Relaxed structures from a DFT study of these cases:
- a regular C-C bond with added Cl near the interface of SiO2 on the polar faces of 4H-SiC (model 4)
- a regular C-C bond near the interface of SiO2 on the polar faces of 4H-SiC (model 4)

They can include metastable forms and reference structures, such as a clean host or a free molecule. Learned potentials proposed many of the starting structures, and made any amorphous part.

A periodic cell (C92ClH8O62Si118, charge +1), relaxed in r2SCAN:
281
Lattice="11.0972 0 0 -0.4268 11.089 0 -0.2095 -0.4619 25.8273" pbc="T T T"
C 10.213 9.208 0.553
C 1.646 0.386 0.708
C 9.738 1.116 0.718
C 6.715 1.913 0.688
C 0.765 3.323 0.707
C 8.888 4.111 0.654
C 7.176 9.96 0.687
C 4.181 10.658 0.741
C 3.769 2.568 0.828
C 5.921 4.711 0.811
C 2.946 5.527 0.776
C -0.045 6.272 0.759
C 8.044 7.027 0.795
C 5.07 7.73 0.825
C 2.182 8.554 0.76
Si 6.315 0.148 1.253
Si 0.352 1.601 1.337
Si 8.452 2.364 1.297
Si 10.596 4.561 1.339
Si 1.678 6.781 1.297
Si 9.768 7.514 1.305
Si 0.803 9.74 1.304
Si 8.92 10.453 1.255
Si 3.349 0.834 1.37
Si 2.479 3.81 1.35
Si 7.628 5.298 1.371
Si 4.644 6.001 1.358
Si 6.769 8.234 1.38
Si 5.445 3.051 1.512
Si 3.84 8.964 1.509
C 6.346 0.123 3.196
C 0.36 1.592 3.231
C 8.468 2.342 3.213
C 10.6 4.551 3.236
C 1.658 6.784 3.217
C 9.761 7.518 3.217
C 0.792 9.718 3.212
C 8.909 10.455 3.183
C 3.351 0.84 3.264
C 5.474 3.054 3.349
C 2.487 3.806 3.253
C 7.621 5.288 3.264
C 4.652 6.012 3.264
C 6.772 8.251 3.267
C 3.806 8.979 3.346
Si 9.747 1.098 3.834
Si -0.057 6.285 3.841
Si 10.18 9.232 3.843
Si 7.198 9.98 3.841
Si 1.638 0.355 3.857
Si 6.776 1.827 3.879
Si 3.755 2.567 3.902
Si 0.779 3.318 3.861
Si 8.9 4.055 3.867
Si 5.921 4.793 3.904
Si 2.927 5.536 3.856
Si 8.058 7.019 3.867
Si 5.081 7.736 3.909
Si 2.071 8.491 3.875
Si 4.224 10.72 3.886
C 9.744 1.097 5.742
C 2.922 5.536 5.749
C -0.066 6.277 5.74
C 10.175 9.236 5.742
C 7.192 9.979 5.747
C 1.637 0.357 5.752
C 6.772 1.832 5.773
C 3.767 2.571 5.782
C 0.778 3.314 5.752
C 8.898 4.05 5.762
C 5.918 4.793 5.784
C 8.048 7.013 5.762
C 5.067 7.747 5.787
C 2.064 8.494 5.763
C 4.215 10.716 5.774
Si 8.046 0.604 6.395
Si 5.063 1.344 6.4
Si 2.055 2.087 6.381
Si 10.173 2.818 6.388
Si 7.197 3.557 6.402
Si 4.202 4.303 6.379
Si 1.211 5.041 6.367
Si 9.326 5.777 6.379
Si 6.341 6.516 6.403
Si 3.349 7.258 6.384
Si 0.354 8.001 6.378
Si 8.468 8.743 6.377
Si 5.491 9.48 6.397
Si 2.498 10.221 6.382
Si 10.597 10.959 6.373
C 11.021 -0.123 8.276
C 8.038 0.605 8.302
C 5.06 1.339 8.302
C 2.055 2.095 8.274
C 10.17 2.816 8.302
C 7.194 3.558 8.308
C 4.203 4.298 8.267
C 1.21 5.039 8.261
C 9.317 5.775 8.279
C 6.324 6.515 8.295
C 3.346 7.255 8.28
C 0.35 8.002 8.278
C 8.458 8.742 8.278
C 5.485 9.48 8.306
C 2.496 10.221 8.282
Si 1.638 0.372 8.877
Si 9.736 1.091 8.929
Si 6.763 1.837 8.929
Si 3.77 2.575 8.865
Si 0.778 3.328 8.903
Si 8.903 4.056 8.93
Si 5.902 4.786 8.902
Si 2.919 5.521 8.872
Si -0.07 6.265 8.882
Si 8.03 7.009 8.889
Si 5.047 7.754 8.914
Si 2.066 8.489 8.887
Si 10.164 9.243 8.887
Si 7.193 9.973 8.929
Si 4.199 10.703 8.924
C 3.769 2.568 10.745
C 1.637 0.384 10.761
C 9.72 1.087 10.841
C 6.756 1.84 10.847
C 0.775 3.334 10.819
C 8.904 4.059 10.842
C 5.89 4.779 10.805
C 2.922 5.505 10.757
C -0.066 6.263 10.761
C 8.019 7.006 10.764
C 5.041 7.758 10.815
C 2.065 8.481 10.77
C 10.165 9.248 10.77
C 7.189 9.977 10.838
C 4.194 10.699 10.852
Si 9.745 7.505 11.329
Si 0.79 9.738 11.349
Si 3.338 0.87 11.384
Si 0.334 1.599 11.4
Si 5.446 3.055 11.403
Si 2.503 3.782 11.376
Si 7.598 5.282 11.421
Si 4.607 6.026 11.401
Si 1.647 6.739 11.364
Si 6.762 8.249 11.429
Si 6.339 0.113 11.48
Si 8.462 2.344 11.492
Si 10.605 4.582 11.494
Si 3.74 8.963 11.473
Si 8.896 10.439 11.509
C 9.74 7.499 13.148
C 1.692 6.671 13.215
C 0.837 9.787 13.188
C 0.302 1.601 13.253
C 7.547 5.263 13.308
C 4.585 6.035 13.275
C 6.77 8.246 13.322
C 6.337 0.117 13.39
C 3.381 1.067 13.372
C 8.422 2.359 13.418
C 5.221 2.99 13.4
C 2.655 3.611 13.355
C 3.719 8.972 13.446
C 3.751 2.56 13.529
C 10.639 4.598 13.497
C 8.903 10.406 13.537
Si 8.087 7.011 13.828
Si 1.594 0.407 13.855
Si 5.787 4.792 13.914
Si 2.939 5.455 13.913
Si -0.011 6.469 13.949
Si 5.084 7.716 13.931
Si 1.887 8.416 13.937
Si 10.335 9.097 13.942
Si 4.192 10.733 13.945
Si 9.729 1.098 14.001
Si 6.704 1.849 14.04
Si 0.81 3.251 13.966
Si 8.847 4.109 14.041
Si 7.133 9.934 14.072
C 0.366 8.014 15.157
O 8.425 6.987 15.435
O 1.342 0.364 15.483
O 5.646 4.919 15.537
O 2.815 5.375 15.542
O 5.387 7.528 15.537
O 9.962 1.204 15.633
O 0.768 2.998 15.596
O 4.218 10.613 15.605
O 6.874 1.998 15.66
O 8.605 4.363 15.664
O 6.762 9.912 15.707
H 3.9 0.862 16.143
Si 0.379 1.51 16.178
H 0.364 8.08 16.238
Cl 3.493 2.101 16.317
Si 8.459 5.764 16.509
Si 5.615 6.238 16.514
Si 5.455 10.241 16.642
Si 2.903 5.549 17.163
Si 6.745 1.925 17.285
O 7.043 6.049 17.304
O 9.79 5.779 17.405
O 6.109 0.467 17.537
O 1.441 6.159 17.519
O 4.3 6.357 17.451
O 0.506 1.443 17.753
O 5.757 3.092 17.78
O 4.91 9.216 17.78
O 3.238 4.242 18.055
O 8.086 1.916 18.211
Si -0.019 6.251 18.25
O -0.351 7.804 18.593
Si 4.536 3.54 18.758
O 10.505 10.418 19.198
Si 0.246 0.91 19.253
Si 4.59 9.65 19.334
O 3.924 -0.251 19.424
O 3.862 2.301 19.49
O 0.074 5.263 19.546
Si -0.009 8.981 19.654
Si 8.524 1.969 19.795
O 5.349 4.436 19.847
O 1.594 9.033 19.781
O 10.149 1.831 19.854
O 5.963 10.077 20.008
O 1.627 1.015 20.084
Si 3.244 1.004 20.176
O 2.274 6.496 20.224
O 4.047 8.399 20.21
O 7.899 3.382 20.341
Si 2.545 8.044 20.641
O 8.012 0.767 20.768
Si 1.117 5.471 20.753
Si 6.457 3.899 20.918
O 8.239 9.251 20.929
O -0.512 8.507 21.118
Si 7.084 10.357 21.1
O 1.846 4.169 21.389
O 5.839 2.576 21.609
O 3.67 1.077 21.748
O 8.599 6.744 21.747
Si 9.156 8.262 21.808
O 6.601 5.101 21.977
O 0.419 6.186 22.026
O 2.162 8.22 22.221
Si 4.591 2.153 22.523
O 6.562 10.074 22.61
Si 7.534 6.111 22.799
O 3.805 3.505 22.948
Si 2.466 4.373 22.896
Si 1.404 7.026 23.038
O 2.629 5.953 23.308
O 6.661 7.38 23.403
O 9.181 8.577 23.413
Si 6.26 8.948 23.743
O 5.212 1.532 23.894
O 8.298 5.201 23.944
O 7.658 2.566 24.049
O 4.651 9.025 23.953
O 2.979 -0.349 24.14
O 1.011 1.429 24.106
O 10.13 3.239 24.097
O 1.482 3.924 24.072
O -0.011 10.056 24.074
O 0.33 7.464 24.173
Si 10.377 8.68 24.514
Si 8.671 3.73 24.592
Si 1.482 0 24.676
Si 0.486 2.842 24.685
Si 6.278 2.278 24.861
Si 3.473 9.62 24.872
O 7.045 9.48 25.061
O 5.74 3.835 25.221
O 2.456 8.323 25.198
H 9.531 0.664 25.445
H 2.773 5.074 25.512
H -0.261 5.794 25.491
H 7.794 6.567 25.533
H 3.627 2.118 25.561
H 4.802 7.274 25.559

A periodic cell (C92ClH8O62Si118, charge +1), relaxed in r2SCAN:
281
Lattice="11.0972 0 0 -0.4268 11.089 0 -0.2095 -0.4619 25.8273" pbc="T T T"
C 8.887 4.112 0.648
C 10.213 9.207 0.556
C 1.645 0.385 0.709
C 9.738 1.115 0.718
C 6.714 1.911 0.689
C 0.764 3.322 0.709
C 7.176 9.958 0.687
C 4.18 10.659 0.74
C 3.769 2.568 0.828
C 5.921 4.71 0.809
C 2.946 5.527 0.777
C -0.044 6.271 0.761
C 8.046 7.026 0.791
C 5.07 7.73 0.824
C 2.182 8.553 0.763
Si 6.315 0.146 1.253
Si 0.352 1.6 1.339
Si 8.452 2.364 1.296
Si 10.595 4.561 1.339
Si 1.679 6.781 1.3
Si 9.77 7.513 1.306
Si 0.804 9.74 1.307
Si 8.92 10.452 1.255
Si 3.349 0.835 1.371
Si 2.479 3.81 1.351
Si 7.628 5.297 1.369
Si 4.644 6 1.359
Si 6.77 8.232 1.379
Si 5.445 3.05 1.513
Si 3.841 8.965 1.51
C 6.348 0.123 3.196
C 0.364 1.592 3.232
C 8.47 2.343 3.211
C 10.604 4.551 3.236
C 1.663 6.784 3.219
C 9.765 7.518 3.216
C 0.796 9.719 3.215
C 8.911 10.455 3.182
C 3.355 0.841 3.265
C 5.476 3.055 3.349
C 2.491 3.807 3.255
C 7.624 5.288 3.262
C 4.655 6.013 3.264
C 6.774 8.25 3.265
C 3.809 8.981 3.347
Si 9.75 1.098 3.832
Si -0.053 6.285 3.841
Si 10.184 9.233 3.842
Si 7.2 9.98 3.84
Si 1.643 0.357 3.861
Si 6.779 1.827 3.879
Si 3.759 2.568 3.905
Si 0.784 3.318 3.864
Si 8.904 4.056 3.866
Si 5.924 4.794 3.905
Si 2.932 5.536 3.86
Si 8.062 7.019 3.865
Si 5.083 7.738 3.909
Si 2.076 8.492 3.878
Si 4.228 10.722 3.889
C 9.75 1.098 5.736
C -0.058 6.277 5.741
C 10.181 9.237 5.739
C 7.195 9.979 5.744
C 1.646 0.36 5.756
C 6.777 1.832 5.772
C 3.775 2.573 5.785
C 0.786 3.314 5.756
C 8.905 4.051 5.758
C 5.923 4.796 5.784
C 2.929 5.536 5.754
C 8.055 7.016 5.758
C 5.07 7.75 5.788
C 2.071 8.495 5.766
C 4.22 10.72 5.777
Si 8.053 0.603 6.389
Si 5.068 1.347 6.408
Si 2.067 2.09 6.392
Si 10.179 2.818 6.384
Si 7.204 3.559 6.398
Si 4.209 4.303 6.388
Si 1.218 5.041 6.37
Si 9.332 5.779 6.376
Si 6.347 6.522 6.398
Si 3.355 7.258 6.39
Si 0.361 8.003 6.377
Si 8.473 8.747 6.372
Si 5.495 9.484 6.401
Si 2.506 10.222 6.387
Si 10.604 10.961 6.37
C -0.065 -0.12 8.268
C 8.05 0.602 8.288
C 5.07 1.343 8.313
C 2.075 2.098 8.291
C 10.179 2.815 8.295
C 7.205 3.561 8.299
C 4.215 4.298 8.278
C 1.218 5.038 8.265
C 9.326 5.779 8.274
C 6.334 6.527 8.285
C 3.351 7.252 8.289
C 0.358 8.004 8.277
C 8.466 8.749 8.271
C 5.487 9.485 8.313
C 2.504 10.222 8.288
Si 1.645 0.373 8.88
Si 9.745 1.089 8.918
Si 6.784 1.835 8.921
Si 3.792 2.582 8.905
Si 0.784 3.325 8.905
Si 8.912 4.057 8.918
Si 5.92 4.8 8.893
Si 2.927 5.514 8.887
Si -0.061 6.267 8.878
Si 8.04 7.02 8.878
Si 5.054 7.757 8.918
Si 2.074 8.49 8.891
Si 10.171 9.249 8.879
Si 7.198 9.978 8.928
Si 4.203 10.71 8.939
C 1.642 0.384 10.758
C 9.734 1.08 10.828
C 6.794 1.835 10.815
C 3.813 2.58 10.813
C 0.777 3.324 10.814
C 8.917 4.064 10.83
C 5.922 4.807 10.773
C 2.928 5.489 10.777
C -0.055 6.267 10.76
C 8.035 7.028 10.75
C 5.043 7.758 10.822
C 2.072 8.482 10.778
C 10.173 9.255 10.762
C 7.188 9.983 10.84
C 4.191 10.71 10.873
Si 9.757 7.515 11.317
Si 0.794 9.739 11.341
Si 3.328 0.883 11.412
Si 0.337 1.589 11.396
Si 5.545 3.086 11.414
Si 2.498 3.755 11.41
Si 7.625 5.31 11.399
Si 4.622 6.015 11.4
Si 1.66 6.736 11.367
Si 6.763 8.254 11.428
Si 6.34 0.132 11.486
Si 8.492 2.341 11.476
Si 10.615 4.583 11.475
Si 3.747 8.97 11.484
Si 8.895 10.438 11.501
C 9.765 7.516 13.135
C 1.703 6.663 13.22
C 0.819 9.755 13.188
C 0.3 1.579 13.261
C 5.715 3.142 13.287
C 7.633 5.343 13.281
C 4.597 6 13.28
C 6.764 8.248 13.325
C 6.317 0.157 13.401
C 3.268 1.007 13.368
C 8.526 2.359 13.406
C 2.518 3.583 13.365
C 10.624 4.625 13.483
C 3.717 8.975 13.46
C 8.89 10.397 13.531
H 4.733 2.882 13.649
Si 8.123 7.052 13.823
Si 1.516 0.335 13.882
C 3.156 2.364 13.922
Si 5.936 4.862 13.895
Si 2.932 5.441 13.935
Si -0.004 6.481 13.944
Si 5.075 7.705 13.941
Si 1.894 8.404 13.946
Si 10.323 9.088 13.95
Si 9.745 1.074 13.998
Si 6.847 1.877 14.03
Si 0.687 3.257 13.989
Si 8.863 4.135 14.02
Si 4.17 10.736 14.017
Si 7.107 9.94 14.075
C 0.366 8.011 15.164
O 8.447 7.012 15.436
O 1.367 0.39 15.518
O 5.721 4.943 15.519
O 9.958 1.139 15.642
Cl 3.579 2.447 15.597
O 0.689 2.996 15.617
O 8.613 4.38 15.641
O 2.821 5.429 15.554
O 5.356 7.521 15.554
O 4.209 10.605 15.642
O 6.965 1.956 15.662
O 6.748 9.883 15.704
Si 0.35 1.494 16.204
H 0.37 8.062 16.246
Si 8.477 5.777 16.498
Si 5.635 6.234 16.523
Si 5.435 10.215 16.645
Si 2.913 5.527 17.174
Si 6.738 1.879 17.264
O 7.07 6.063 17.311
O 9.813 5.761 17.388
O 1.459 6.145 17.55
O 4.332 6.284 17.487
O 6.184 0.404 17.564
O 5.58 2.948 17.627
O 0.517 1.44 17.775
O 4.893 9.186 17.788
O 3.205 4.157 17.987
O 8.035 1.999 18.239
Si -0.013 6.234 18.256
O -0.357 7.784 18.591
Si 4.498 3.472 18.713
O 10.492 10.394 19.188
Si 0.234 0.883 19.268
Si 4.585 9.618 19.34
O 3.925 -0.278 19.454
O 3.801 2.267 19.477
O 0.061 5.247 19.554
O 5.393 4.354 19.745
Si -0.017 8.961 19.652
Si 8.508 1.976 19.812
O 1.586 9.013 19.777
O 10.13 1.804 19.852
O 5.961 10.029 20.018
O 1.605 0.968 20.116
Si 3.224 0.968 20.196
O 2.26 6.474 20.236
O 4.037 8.366 20.214
O 7.923 3.387 20.398
Si 2.533 8.025 20.644
O 7.976 0.763 20.758
Si 1.099 5.455 20.766
Si 6.45 3.89 20.9
O 8.253 9.265 20.941
O 10.581 8.484 21.116
Si 7.075 10.347 21.103
O 1.83 4.153 21.4
O 5.817 2.578 21.595
O 8.575 6.742 21.735
O 3.659 1.072 21.762
Si 9.15 8.253 21.812
O 6.551 5.122 21.931
O 0.404 6.17 22.04
O 2.147 8.21 22.221
Si 4.583 2.15 22.527
O 6.558 10.072 22.615
Si 7.501 6.106 22.778
O 3.803 3.505 22.949
Si 2.459 4.366 22.902
Si 1.394 7.017 23.044
O 2.622 5.947 23.307
O 6.642 7.377 23.394
O 9.18 8.558 23.417
Si 6.25 8.944 23.743
O 5.212 1.53 23.892
O 8.261 5.183 23.915
O 7.657 2.553 24.047
O 4.642 9.027 23.95
O 2.972 -0.348 24.141
O 0.994 1.424 24.106
O 10.127 3.251 24.093
O 1.484 3.916 24.083
O -0.016 10.05 24.073
O 0.328 7.457 24.182
Si 10.375 8.674 24.518
Si 8.662 3.728 24.584
Si 1.474 -0.002 24.678
Si 0.478 2.84 24.689
Si 6.278 2.273 24.862
Si 3.467 9.621 24.874
O 7.041 9.47 25.06
O 5.742 3.832 25.219
O 2.453 8.324 25.2
H 9.534 0.664 25.444
H 2.773 5.075 25.514
H -0.258 5.792 25.493
H 7.797 6.566 25.528
H 3.625 2.118 25.561
H 4.801 7.274 25.559

A periodic cell (C92ClH8O62Si118, charge +2, net moment 1 μB), relaxed in r2SCAN:
281
Lattice="11.0972 0 0 -0.4268 11.089 0 -0.2095 -0.4619 25.8273" pbc="T T T"
C 8.885 4.114 0.643
C 10.217 9.206 0.551
C 1.647 0.385 0.703
C 9.739 1.118 0.711
C 6.714 1.914 0.685
C 0.763 3.322 0.704
C 2.189 8.554 0.75
C 7.179 9.956 0.67
C 4.185 10.66 0.735
C 3.768 2.569 0.821
C 5.923 4.705 0.796
C 2.948 5.527 0.77
C -0.044 6.27 0.753
C 8.047 7.028 0.784
C 5.07 7.729 0.819
Si 6.313 0.155 1.253
Si 0.351 1.604 1.337
Si 8.45 2.369 1.293
Si 2.474 3.812 1.348
Si 10.592 4.562 1.336
Si 1.676 6.784 1.297
Si 9.77 7.518 1.304
Si 0.8 9.747 1.307
Si 8.923 10.458 1.252
Si 3.346 0.838 1.369
Si 7.629 5.303 1.366
Si 4.641 6.005 1.36
Si 6.768 8.236 1.376
Si 5.441 3.05 1.51
Si 3.843 8.974 1.511
C 6.351 0.123 3.19
C 0.366 1.591 3.228
C 8.473 2.343 3.207
C 2.491 3.807 3.25
C 10.605 4.551 3.231
C 1.663 6.785 3.212
C 9.766 7.517 3.211
C 0.798 9.719 3.21
C 8.913 10.455 3.176
C 3.357 0.841 3.26
C 5.477 3.054 3.344
C 7.624 5.289 3.256
C 4.656 6.012 3.259
C 6.776 8.251 3.259
C 3.811 8.982 3.343
Si 9.754 1.096 3.836
Si -0.05 6.281 3.845
Si 10.187 9.229 3.845
Si 7.205 9.977 3.845
Si 1.647 0.355 3.864
Si 6.784 1.826 3.881
Si 3.763 2.566 3.909
Si 0.787 3.315 3.867
Si 8.908 4.053 3.867
Si 5.928 4.79 3.909
Si 2.935 5.532 3.862
Si 8.065 7.016 3.868
Si 5.088 7.734 3.913
Si 2.08 8.489 3.883
Si 4.232 10.72 3.894
C 9.751 1.098 5.734
C -0.058 6.278 5.738
C 10.182 9.238 5.736
C 7.196 9.979 5.742
C 1.647 0.36 5.754
C 6.778 1.833 5.769
C 3.775 2.573 5.783
C 0.787 3.314 5.753
C 8.905 4.052 5.754
C 5.924 4.796 5.782
C 2.929 5.537 5.75
C 8.055 7.016 5.755
C 5.07 7.751 5.785
C 2.072 8.496 5.764
C 4.222 10.721 5.775
Si 8.055 0.602 6.394
Si 5.07 1.347 6.414
Si 2.069 2.089 6.397
Si 10.181 2.817 6.39
Si 7.206 3.558 6.403
Si 4.21 4.301 6.393
Si 1.22 5.04 6.375
Si 9.334 5.778 6.38
Si 6.349 6.521 6.404
Si 3.357 7.256 6.396
Si 0.363 8.002 6.382
Si 8.475 8.746 6.377
Si 5.497 9.483 6.407
Si 2.508 10.222 6.393
Si 10.606 10.961 6.375
C -0.064 -0.12 8.267
C 8.05 0.602 8.287
C 5.07 1.344 8.313
C 2.076 2.099 8.29
C 10.179 2.816 8.294
C 7.205 3.561 8.298
C 4.215 4.299 8.277
C 1.218 5.038 8.264
C 9.326 5.779 8.273
C 6.335 6.528 8.283
C 3.352 7.252 8.288
C 0.359 8.005 8.276
C 8.467 8.75 8.27
C 5.488 9.485 8.312
C 2.505 10.222 8.287
Si 1.645 0.374 8.885
Si 9.745 1.089 8.924
Si 6.784 1.836 8.928
Si 3.792 2.582 8.912
Si 0.784 3.326 8.911
Si 8.912 4.058 8.925
Si 5.92 4.801 8.899
Si 2.927 5.515 8.893
Si -0.061 6.268 8.884
Si 8.04 7.021 8.884
Si 5.053 7.758 8.924
Si 2.074 8.491 8.897
Si 10.172 9.25 8.884
Si 7.198 9.979 8.934
Si 4.203 10.711 8.946
C 1.642 0.385 10.759
C 9.734 1.08 10.828
C 6.794 1.835 10.815
C 3.813 2.58 10.813
C 0.776 3.325 10.814
C 8.918 4.064 10.83
C 5.922 4.807 10.773
C 2.928 5.489 10.778
C -0.055 6.267 10.76
C 8.035 7.028 10.75
C 5.043 7.758 10.822
C 2.072 8.482 10.778
C 10.173 9.256 10.762
C 7.188 9.983 10.84
C 4.191 10.71 10.873
Si 9.757 7.516 11.322
Si 0.794 9.74 11.346
Si 3.328 0.883 11.418
Si 0.337 1.59 11.401
Si 5.545 3.086 11.419
Si 2.498 3.755 11.415
Si 7.624 5.31 11.403
Si 4.621 6.016 11.405
Si 1.66 6.736 11.372
Si 6.763 8.254 11.433
Si 6.339 0.132 11.491
Si 8.491 2.342 11.481
Si 10.614 4.584 11.481
Si 3.747 8.97 11.49
Si 8.895 10.438 11.507
C 9.764 7.517 13.137
C 1.703 6.664 13.221
C 0.819 9.756 13.189
C 0.3 1.58 13.262
C 5.715 3.143 13.288
C 7.632 5.344 13.281
C 4.597 6 13.281
C 6.763 8.248 13.326
C 6.317 0.158 13.402
C 3.268 1.007 13.369
C 8.526 2.359 13.406
C 2.518 3.583 13.366
C 10.624 4.625 13.483
C 3.717 8.976 13.461
C 8.889 10.398 13.531
H 4.734 2.883 13.652
Si 8.123 7.052 13.827
Si 1.516 0.335 13.886
C 3.156 2.364 13.925
Si 5.936 4.862 13.9
Si 2.932 5.441 13.939
Si -0.004 6.481 13.948
Si 5.075 7.705 13.945
Si 9.745 1.075 14.001
Si 6.847 1.877 14.034
Si 0.686 3.258 13.993
Si 8.862 4.135 14.024
Si 1.894 8.405 13.95
Si 10.323 9.088 13.953
Si 4.17 10.737 14.02
Si 7.106 9.94 14.078
C 0.366 8.012 15.166
O 8.448 7.01 15.437
O 1.366 0.391 15.52
O 5.719 4.942 15.521
O 9.957 1.139 15.643
Cl 3.577 2.447 15.597
O 0.687 2.996 15.619
O 8.609 4.379 15.641
O 2.818 5.429 15.556
O 5.356 7.52 15.556
O 4.21 10.606 15.643
O 6.964 1.955 15.663
O 6.748 9.882 15.704
Si 0.349 1.494 16.208
H 0.37 8.062 16.248
Si 8.475 5.775 16.501
Si 5.634 6.233 16.527
Si 5.436 10.214 16.648
Si 2.91 5.527 17.178
Si 6.736 1.879 17.266
O 7.069 6.061 17.313
O 9.814 5.757 17.386
O 4.33 6.283 17.49
O 6.187 0.403 17.566
O 5.575 2.945 17.626
O 1.458 6.149 17.552
O 0.517 1.44 17.778
O 4.892 9.184 17.788
O 3.2 4.156 17.988
O 8.033 2.005 18.24
Si -0.016 6.231 18.255
O -0.365 7.779 18.596
Si 4.494 3.47 18.713
O 10.489 10.392 19.19
Si 0.231 0.882 19.27
Si 4.582 9.616 19.338
O 3.923 -0.28 19.455
O 3.8 2.268 19.484
O 0.059 5.24 19.551
Si -0.018 8.959 19.65
O 5.39 4.353 19.745
Si 8.508 1.979 19.811
O 1.585 9.007 19.774
O 10.128 1.804 19.856
O 5.957 10.028 20.019
O 1.602 0.965 20.12
Si 3.219 0.966 20.194
O 2.261 6.468 20.241
O 4.037 8.364 20.215
O 7.923 3.39 20.402
Si 2.533 8.021 20.639
O 7.972 0.768 20.759
Si 1.097 5.447 20.761
Si 6.449 3.89 20.896
O 8.251 9.269 20.942
O 10.583 8.486 21.12
Si 7.074 10.352 21.096
O 1.83 4.148 21.402
O 5.819 2.58 21.601
O 8.573 6.743 21.732
O 3.655 1.069 21.763
Si 9.15 8.254 21.804
O 6.546 5.12 21.933
O 0.4 6.161 22.038
O 2.146 8.209 22.219
Si 4.579 2.15 22.52
O 6.557 10.075 22.613
Si 7.5 6.106 22.769
Si 2.461 4.366 22.898
O 3.802 3.502 22.959
Si 1.392 7.011 23.03
O 2.622 5.946 23.31
O 6.645 7.375 23.401
O 9.176 8.555 23.416
Si 6.253 8.942 23.73
O 5.205 1.528 23.893
O 8.259 5.187 23.916
O 7.657 2.552 24.047
O 4.646 9.019 23.956
O 2.973 -0.347 24.138
O 0.992 1.425 24.104
O 10.127 3.252 24.091
O 1.489 3.919 24.088
O -0.016 10.049 24.071
O 0.334 7.455 24.181
Si 10.378 8.668 24.503
Si 8.661 3.732 24.571
Si 1.473 -0.002 24.666
Si 0.479 2.843 24.678
Si 6.275 2.271 24.85
Si 3.47 9.624 24.863
O 7.037 9.48 25.057
O 5.746 3.836 25.217
O 2.449 8.33 25.203
H 9.536 0.665 25.438
H 2.774 5.076 25.507
H -0.255 5.792 25.486
H 7.8 6.563 25.52
H 3.626 2.119 25.554
H 4.801 7.273 25.553
